Computed values

DFT (r2SCAN) predicts that the neutral $\mathrm{V_{O}}$ defect (4-fold site) in Nb1 O6 Ru1 Sr2 [I4/m, No. 87] (vs. pure elements, 30 atoms/cell) (remark: doubtful: it includes the strain energy of another functional's geometry) has a defect formation energy of 4.90 eV.

DFT (LDA) gives a (100)-oriented surface of C1 Ge2 Si2 Sn1 [Imm2, No. 44] (7.5 Å thick film) a workfunction of 5.00 eV.

DFT (PBEsol) predicts that monteponite (CdO) has a longitudinal wave velocity of the polycrystalline aggregate of 5.088 km/s, a polycrystalline shear wave velocity of 2.451 km/s and a Debye temperature derived from elastic moduli of 348.5 K. Experimentally, it has a Debye temperature of 255 K (NaCl structure, diffraction, divalent-ion scattering factors, X-ray Debye-Waller factors).

r2SCAN+D3(BJ) gives the neutral $\mathrm{V_{P}}$ defect (site 2 of 5) in Al4 Ga1 P5 [Cm, No. 8] (30-atom simulation cell) a largest atomic spin magnetic moment of 0.103 μB.

DFT (LDA) gives the $\mathrm{Cu_{Mg}}$ defect (site 2 of 2) in Ge1 Mg2 O6 Si1 [R3, No. 146] (1-in-8 replacement) a ΔE$_{sub}$ of 5.55 eV.

SevenNet-l3i5 (machine-learned potential) predicts that Cr1 Ni1 Te2 [Imm2, No. 44] has a ΔH$_f$ of -0.14 eV/atom.

DFT (PBE) predicts that a (001)-oriented surface of Hf1 Mo1 Si1 [Pnma, No. 62] (8.1 Å thick film) has an electronic density of states near the Fermi level (within about 0.2 eV) of 0.638 states/eV per atom.

DFT (r2SCAN) predicts that the $\mathrm{Cd_{Zn}}$ defect in defect chalcopyrite ZnGa$_2$S$_4$ [I-4, No. 82] (1-in-5 replacement) has a lattice constant a of 5.354 Å, a unit-cell parameter c of 10.39 Å, an avg. dopant–NN distance (4 neighbors) of 2.522 Å and a relative variation of the volume per atom of 1.780 %.